Computed values

We ran PET-OMat-S (machine-learned potential) on BaScAgSe<sub>3</sub> [#11] (-1.6% (001) biaxial strain) and found that its energy relative to the unstrained cell is 2.434 meV/atom and its mean in-plane stress, positive in tension is -0.866 GPa.
We ran HSE06 on ordered Cd<sub>0.6</sub>Hg<sub>0.4</sub>Se [#44] and found that its calculated smallest direct gap is 0.766 eV.